DFT results

formula & system & functional & remark & result \\
\hline
Cu(111) (clean surface) & reaction [C4H9S]* + HfI4 → I* + [C4H9S]HfI3 at a full inhibitor layer of butanethiol (bound by BuSH → C4H9S* + ½ H2; 6.1 per nm²), less one molecule per cell,, slab cell with a surface area of 1.48 nm² & r2SCAN+rVV10 & not checked against measurements; the separated products may be too high & reaction energy to the fully separated products, referenced to the separated reactants -0.04 eV \\
surface reaction CH2C(CH2)NCHC(a) → CH2C(CH2)N(a) + CHC(a) over Ni-terminated Ni2Si(100) (δ phase, axes b < a < c) & - & rev-vdW-DF2 & not checked against measurements; the surface itself rearranges & ΔE_r (each adsorbed species calculated separately) 0.18 eV \\
bare Ru(0001) & reaction Hf(NO3)4 → HfN4O12* (with its ring open) at a full inhibitor layer of aniline (bound by aniline → C6H6N* + ½ H2; 1.9 per nm²), less one molecule per cell,, 1.57 nm² cell & r2SCAN+rVV10 & not checked against measurements; other bonds change too & reaction energy to the adsorbed products, relative to the separated reactants -7.53 eV \\
elementary step Al(CH3)3Cl* → Al(CH3)3* + Cl* at the Al/Co-terminated (110) surface of CoAl & - & RPBE//rev-vdW-DF2 & this method puts whole depositions too far uphill & ΔE_r (each adsorbed species calculated separately) -0.31 eV \\
bare Mo(110) & reaction WF6 → WF5* + F* (dissociative adsorption), 1.12 nm² cell & rev-vdW-DF2//r2SCAN+rVV10 & not checked against measurements & product energy referenced to the separated reactants, at the energetically preferred site found -3.15 eV \\
elementary step C2H5* → CH3CH* + H* at the Si/Ti-terminated (0001) surface of Ti5Si3 & - & r2SCAN+rVV10//rev-vdW-DF2 & not checked against measurements; run without spin, with rev-vdW-DF2's change with spin added; the program warned about an electronic state & ΔE_r (each adsorbed species calculated separately) -0.76 eV \\
clean tetragonal SrTiO3(001) with SrO as the outermost layer & etch step *Sr + *OH + HBr(g) → *Sr-Br + H2O(g) (HBr turning OH into H2O, with its Br going to Sr; once the site has reacted with 1 HBr), A = 1.21 nm² per surface cell & HSE06-D3(BJ)//r2SCAN+rVV10 & not checked against measurements & energy of the separated products relative to the separated reactants -1.24 eV \\
H elimination from adsorbed cyclo[CCCHCHCHCH] to adsorbed cyclo[CCCCHCHCH] plus adsorbed H on the Al-terminated Al3Ti(110) surface & - & rev-vdW-DF2 & not checked against measurements & ΔE_r (each adsorbed species calculated separately) 0.57 eV \\
a-SiO2 with an OH site density of 4.1 sites/nm² & reaction O-[C5H13O2Si]* + Hf(OtBu)4 → O-Hf(OtBu)3* + [C5H13O2Si]OtBu (Hf(OtBu)4 = tetrakis(tert-butoxo)hafnium) at a full inhibitor layer of trimethoxy(propyl)silane (bound by Si(nPr)(OMe)3 + H* → SiC5H13O2* + CH4O; 2.8 per nm²), less one molecule per cell,, slab cell with a surface area of 1.45 nm² & ωB97M-V//r2SCAN+rVV10 & not checked against measurements; one patch of a glass that a learned potential made; the separated products may be too high; the slab has a lower form & reaction energy to the fully separated products, referenced to the separated reactants -0.58 eV \\
bare Pt(111) & reaction RuCpEt(CO)2 → Ru(C5H5)Et(CO)* + CO* (RuCpEt(CO)2 = dicarbonyl(cyclopentadienyl)(ethyl)ruthenium), 1.07 nm² cell & optB88-vdW//r2SCAN+rVV10 & not checked against measurements; its electronic state is in doubt & reaction energy to the adsorbed products relative to the separated reactants (annealed surface) -2.59 eV \\
elementary step CH2CCCHCHC* → CHCCCHCHC* + H* at the Al/Ir-terminated (110) surface of IrAl & - & rev-vdW-DF2 & not checked against measurements & ΔE_r (each adsorbed species calculated separately) 0.21 eV \\
(CH3)3CNH2 ligand loss from Mo((CH3)3CNH2)(NH)* to give Mo(NH)* and (CH3)3CNH2* on the Mo/N-terminated β-Mo2N(001) surface & - & optB88-vdW//rev-vdW-DF2 & this method puts whole depositions too far uphill; the program warned about an electronic state & ΔE_r (each adsorbed species calculated separately) 0.21 eV \\
CH2OH* dissociation to CH2* + OH* on Al3Ta(110)-Al & - & RPBE//rev-vdW-DF2 & not checked against measurements & ΔE_r (each adsorbed species calculated separately) -1.32 eV \\
scission of surface-bound CNC(CH2)NC into surface-bound CH2CNC and CN on Rh(111) & - & optB88-vdW//rev-vdW-DF2 & not checked against measurements & ΔE_r (each adsorbed species calculated separately) 0.61 eV \\
CH2CHCH2(ads) → CH2CCH2(ads) + H(ads) on Si-terminated IrSi(011) (axes b < a < c) & - & optB88-vdW//rev-vdW-DF2 & not checked against measurements & ΔE_r (each adsorbed species calculated separately) 0.73 eV \\
amorphous Na2Si2O5 & reaction Na-O + H2O → Na-OH + H-O of one molecule with one Na-O bond, at one 2.2 Å bond picked as typical, with the attacked Na bonded to 6 O, and the leaving O to 1 Si and 3 Na at angles of 93°, 103° and 124° to the bond & rev-vdW-DF2 on r2SCAN+rVV10 geometries & the same calculation in r2SCAN+rVV10 missed its lab check on reaction energies; a learned potential made the glass; other bonds change too; the search is unsure in glasses with a metal; the attacked bond doesn't fully break & Δ_rE relative to the infinitely separated molecule and glass, negative if exoergic 0.30 eV \\
amorphous TiO2 with 4.1 OH per nm² & reaction [C2H5O]* + Ru(EtCp)2 → EtCp* + [C2H5O]Ru(EtCp) (Ru(EtCp)2 = bis(ethylcyclopentadienyl)ruthenium) at a full inhibitor layer of ethanol (bound by EtOH + OH* → C2H5O* + H2O; 4.1 per nm²), 1.46 nm² cell & optB88-vdW//r2SCAN+rVV10 & not checked against measurements; one patch of a glass that a learned potential made & reaction energy to the fully separated products, referenced to the separated reactants 2.29 eV \\
clean Si(001)-(2×1) with rebonded SB steps & reaction AsH3(g) → AsH2* + H* (dissociative adsorption) at two neighbouring rebonded atoms at a step's foot (bare Si and bare Si), lateral cell area of 4.73 nm² & rev-vdW-DF2//r2SCAN+rVV10 & not checked against measurements; a structure isn't fully relaxed; its electronic state is in doubt; the steps were kept buckled, though a level form with spins is lower in some methods & overall reaction energy, from the separated reactants to the product -2.37 eV \\
hydroxylated β-Ga2O3(010), with 5.8 terminal OH and 5.8 bridging OH per nm² & reaction O-H* + Zr(NMe2)4 → O-Zr(NMe2)3* + HNMe2 (first ligand exchange), 1.37 nm² cell & rev-vdW-DF2//r2SCAN+rVV10 & not checked against measurements & reaction energy from separated reactants to separated products, best site found -1.99 eV \\
amorphous Si3N4 surface with 4.3 NH2 nm⁻² and 4.3 NH nm⁻² & reaction [C6H4N3]* + Mo(CO)6 → [C6H4N3]Mo(CO)5* + CO at a full inhibitor layer of benzotriazole (bound by benzotriazole + NH2* → C6H4N3* + NH3; 3.4 per nm²), less one molecule per cell,, slab cell with a surface area of 1.16 nm² & rev-vdW-DF2//r2SCAN+rVV10 & not checked against measurements; its edge-sharing tetrahedra may be unusually reactive; one patch of a glass that a learned potential made; the separated products may be too high; the slab has a lower form & reaction energy to the fully separated products, referenced to the separated reactants 0.69 eV \\
a-Al2O3 with an OH site density of 7.2 sites/nm² & reaction O-H* + Hf(NMe2)4 → O-Hf(NMe2)3* + HNMe2 (Hf(NMe2)4 = tetrakis(dimethylamido)hafnium) at a full inhibitor layer of acetic acid (bound by AcOH + OH* → C2H3O2* + H2O; 5.4 per nm²), slab cell with a surface area of 1.11 nm² & r2SCAN+rVV10 & not checked against measurements; a surface atom is drawn up, over an unknown barrier; one patch of a glass that a learned potential made; the reference layer relaxed to a lower form; the slab has a lower form & reaction energy to the adsorbed products, relative to the separated reactants 0.39 eV; reaction energy to the fully separated products, referenced to the separated reactants 0.68 eV \\
Si(110) surface with all other surface sites capped by H & reaction SiH2(g) → SiH2* (addition to dangling bonds; the Si atom bridges the two sites) at two bonded surface atoms (bare Ge and bare Ge), lateral cell area of 1.25 nm² & rev-vdW-DF2//r2SCAN+rVV10 & not checked against measurements; a structure isn't fully relaxed & overall reaction energy, from the separated reactants to the product -2.51 eV \\
elementary step SiF3* + * → SiF2* + F* on Mo5Si3(110) with Si termination & - & rev-vdW-DF2 & not checked against measurements & ΔE_r (each adsorbed species calculated separately) 0.21 eV \\
GaN(0001), with OH on three in four of the top Ga atoms and H2O on the rest & etch step *Ga + *OH + HF(g) + H2O(g) → *Ga-F + H2O(g) + H2O(g) (HF turning OH into H2O, with H2O as the proton's relay), 1.05 nm² cell & RPBE//r2SCAN+rVV10 & not checked against measurements; the polar slab has an unscreened field; the surface is metastable, as it has a lower form & energy of the separated products relative to the separated reactants -0.34 eV; overall reaction energy at the most favorable site found, separated reactants to separated products -0.47 eV; reaction energy to the adsorbed products, referenced to the separated reactants, excluding desorption 0.24 eV; E_des of both gaseous products -0.58 eV \\